We ran r2SCAN on Cu2GaGe (P-3m1) and found that its ρ_calc is 7.25 g/cm³, its decomposition energy ΔE_d (compound minus competing phases) is 55 meV atom⁻¹, its E_coh is 3.66 eV per atom and its D(E_F) is 0.19 per eV per atom.

We ran r2SCAN on TiO2 (C2/c) and found that its calculated VBM–CBM gap is 3.63 eV. In the lab, TiO2 (TiO2(B)) shows a band gap of 3.0 eV (n-type).

We ran HSE06 on CuS2 (P2/m) and found that its calculated VBM–CBM gap is 0.00 eV. As measured, CuS2 (pyrite, Pa-3) has a band gap of 0 eV (a metal, no gap).

We ran r2SCAN on LiZnGe3 (Pmc2_1) (temperature: 1200, phases: melt) (remark: with its light atoms made heavier) and found that its mean atomic diffusivity D in the liquid phase (AIMD, 1200 K) is 6.8 10⁻⁵ cm²/s.